GeSi7 (space group I-42m), keeping the SnSi7 lattice by PET-MAD-S 1.6 (machine-learned potential) => stiffness matrix element C44 61.99 GPa, polycrystalline Poisson's ratio ν (Hill average) 0.191, longitudinal acoustic velocity (polycrystalline average) 7.243 km s⁻¹, transverse sound velocity vt of the polycrystalline aggregate 4.478 km s⁻¹, Debye temperature from elastic constants 526.8 K
Mo (space group Im-3m) by LAK => stiffness matrix element C44 93.02 GPa, polycrystalline Poisson's ratio ν (Hill average) 0.297, longitudinal acoustic velocity (polycrystalline average) 6.349 km s⁻¹, transverse sound velocity vt of the polycrystalline aggregate 3.409 km s⁻¹, Debye temperature from elastic constants 446.8 K; vs observed: C44 = 110 GPa (bcc, single crystal, 298 K), Poisson's ratio = 0.293 (bcc), longitudinal speed of sound = 6.37 km/s (bcc, at 2.25 MHz), transverse speed of sound = 3350 m/s (bcc), Debye temperature = 460 K (bcc)
AgScV2O6 (space group P4/mmm) by PET-OMat-S (machine-learned potential) => stiffness matrix element C44 46.46 GPa, polycrystalline Poisson's ratio ν (Hill average) 0.342, longitudinal acoustic velocity (polycrystalline average) 7.125 km s⁻¹, transverse sound velocity vt of the polycrystalline aggregate 3.493 km s⁻¹, Debye temperature from elastic constants 522.8 K
SnSiC2 (space group P3m1) by SevenNet-l3i5 (machine-learned potential) => stiffness matrix element C44 84.37 GPa
LaAgV2O6 (space group P4/mmm) by MACE-MPA-0 (machine-learned potential) => stiffness matrix element C44 65.13 GPa, polycrystalline Poisson's ratio ν (Hill average) 0.353, longitudinal acoustic velocity (polycrystalline average) 6.511 km s⁻¹, transverse sound velocity vt of the polycrystalline aggregate 3.104 km s⁻¹, Debye temperature from elastic constants 455.4 K
Pb2CdSeTe2 (space group P-3m1) by PET-OMat-S (machine-learned potential) => stiffness matrix element C44 15.34 GPa, polycrystalline Poisson's ratio ν (Hill average) 0.357, longitudinal acoustic velocity (polycrystalline average) 2.849 km s⁻¹, transverse sound velocity vt of the polycrystalline aggregate 1.345 km s⁻¹, Debye temperature from elastic constants 142.9 K
Bi2SeTe2 (space group R3m) by PET-OMAD-S+D3(BJ) (machine-learned potential) => stiffness matrix element C44 39.64 GPa, polycrystalline Poisson's ratio ν (Hill average) 0.284
Hg7S2Se5 (space group R3m) by MACE-MPA-0 (machine-learned potential) => stiffness matrix element C44 11.25 GPa, polycrystalline Poisson's ratio ν (Hill average) 0.354, longitudinal acoustic velocity (polycrystalline average) 2.823 km s⁻¹, transverse sound velocity vt of the polycrystalline aggregate 1.342 km s⁻¹, Debye temperature from elastic constants 144.7 K
Cr2PAs (space group P-6m2) by PET-OMat-S (machine-learned potential) => stiffness matrix element C44 118.1 GPa, polycrystalline Poisson's ratio ν (Hill average) 0.150, longitudinal acoustic velocity (polycrystalline average) 4.729 km s⁻¹, transverse sound velocity vt of the polycrystalline aggregate 3.034 km s⁻¹, Debye temperature from elastic constants 402.1 K
LiRhIn2 (space group Fm-3m) by vdW-DF => stiffness matrix element C44 49.43 GPa, polycrystalline Poisson's ratio ν (Hill average) 0.327, longitudinal acoustic velocity (polycrystalline average) 3.793 km s⁻¹, transverse sound velocity vt of the polycrystalline aggregate 1.925 km s⁻¹, Debye temperature from elastic constants 243.0 K
TiWTe8 (space group P422) by DFT-PBE => stiffness matrix element C44 9.63 GPa
TeMoO6 (space group P4mm) by PET-MAD-S 1.6 (machine-learned potential) => stiffness matrix element C44 65.42 GPa, polycrystalline Poisson's ratio ν (Hill average) 0.241, longitudinal acoustic velocity (polycrystalline average) 8.271 km s⁻¹, transverse sound velocity vt of the polycrystalline aggregate 4.831 km s⁻¹, Debye temperature from elastic constants 666.4 K
Sr2LaRuO6 (space group R-3) by DFT-PBEsol (remark: not the ground state) => stiffness matrix element C44 37.48 GPa, maximum site-projected spin moment 1.507 μB, polycrystalline Poisson's ratio ν (Hill average) 0.353, longitudinal acoustic velocity (polycrystalline average) 5.574 km s⁻¹, transverse sound velocity vt of the polycrystalline aggregate 2.658 km s⁻¹, Debye temperature from elastic constants 364.9 K
SnGeSi6 (space group R3m) by GFN1-xTB (tight binding) => stiffness matrix element C44 35.17 GPa, polycrystalline Poisson's ratio ν (Hill average) 0.306, Vickers hardness (empirical model) 5.540 GPa, longitudinal acoustic velocity (polycrystalline average) 6.388 km s⁻¹, transverse sound velocity vt of the polycrystalline aggregate 3.377 km s⁻¹, Debye temperature from elastic constants 394.0 K
Ga2AlP2As (space group P3m1) by GFN1-xTB (tight binding) => stiffness matrix element C44 30.82 GPa
Cu (space group Fm-3m) by DFT-PBEsol => stiffness matrix element C44 104.0 GPa; vs observed: C44 = 75.4 GPa (single crystal, 298 K, adiabatic)
Ga2AlAsSb2 (space group P3m1) by PET-OMat-S (machine-learned potential) => stiffness matrix element C44 27.57 GPa
Mg2SSe (space group P3m1) by PET-OMat-S (machine-learned potential) => stiffness matrix element C44 15.09 GPa, polycrystalline Poisson's ratio ν (Hill average) 0.351, longitudinal acoustic velocity (polycrystalline average) 5.172 km s⁻¹, transverse sound velocity vt of the polycrystalline aggregate 2.480 km s⁻¹, Debye temperature from elastic constants 284.0 K
Ni3Cd2Ga (space group P4/mmm) by MACE-MPA-0 (machine-learned potential) => stiffness matrix element C44 70.13 GPa, polycrystalline Poisson's ratio ν (Hill average) 0.343, longitudinal acoustic velocity (polycrystalline average) 4.294 km s⁻¹, transverse sound velocity vt of the polycrystalline aggregate 2.099 km s⁻¹, Debye temperature from elastic constants 288.7 K
Cd2SSe (space group P4/mmm) by PW91 => stiffness matrix element C44 29.50 GPa
Pd (space group Fm-3m) by DFT-PBE => stiffness matrix element C44 63.40 GPa, polycrystalline Poisson's ratio ν (Hill average) 0.383, longitudinal acoustic velocity (polycrystalline average) 4.417 km s⁻¹, transverse sound velocity vt of the polycrystalline aggregate 1.925 km s⁻¹, Debye temperature from elastic constants 260.7 K; vs observed: C44 = 71.6 GPa (single crystal, 298 K), Poisson's ratio = 0.39 (fcc), longitudinal speed of sound = 4.68 km/s, transverse speed of sound = 1900 m/s (fcc), Debye temperature = 270 K (fcc)
magnesium tin nitride (space group P3m1) by PET-OMat-S+D3(BJ) (machine-learned potential) => stiffness matrix element C44 49.90 GPa
Mn2TlS2 (space group I4/mmm) by PET-OMat-S (machine-learned potential) (remark: doubtful: it relaxed to a cell whose proportions differ from the given one's by over 8%) => stiffness matrix element C44 11.10 GPa, polycrystalline Poisson's ratio ν (Hill average) 0.294, longitudinal acoustic velocity (polycrystalline average) 2.890 km s⁻¹, transverse sound velocity vt of the polycrystalline aggregate 1.560 km s⁻¹, Debye temperature from elastic constants 194.2 K
Ag (space group Fm-3m) by optB88-vdW => stiffness matrix element C44 49.35 GPa; vs observed: C44 = 46 GPa (fcc, single crystal)
KAgTe (space group P4/nmm) by PET-MAD-S 1.6+D3(BJ) (machine-learned potential) => stiffness matrix element C44 9.55 GPa
aluminum orthoborate (space group R-3c), keeping the GaBO3 lattice by PET-OMat-S (machine-learned potential) => stiffness matrix element C44 65.03 GPa, polycrystalline Poisson's ratio ν (Hill average) 0.210, longitudinal acoustic velocity (polycrystalline average) 8.947 km s⁻¹, transverse sound velocity vt of the polycrystalline aggregate 5.421 km s⁻¹, Debye temperature from elastic constants 859.8 K
cadmium (space group R-3m) by DFT-r2SCAN => stiffness matrix element C44 15.15 GPa
omega-tantalum by DFT-PBEsol => stiffness matrix element C44 -6.03 GPa
KSnSb (space group P63mc) by PET-OMAD-S+D3(BJ) (machine-learned potential) => stiffness matrix element C44 18.76 GPa, polycrystalline Poisson's ratio ν (Hill average) 0.261, longitudinal acoustic velocity (polycrystalline average) 3.072 km s⁻¹, transverse sound velocity vt of the polycrystalline aggregate 1.746 km s⁻¹, Debye temperature from elastic constants 179.5 K
YPbPS (space group P4/mmm) by RPBE => stiffness matrix element C44 26.87 GPa
BaSrIn4P4 (space group P-3m1) by PET-OMat-S (machine-learned potential) => stiffness matrix element C44 33.45 GPa
Al4AsSb3 (space group P-43m) by DFT-PBE => stiffness matrix element C44 40.15 GPa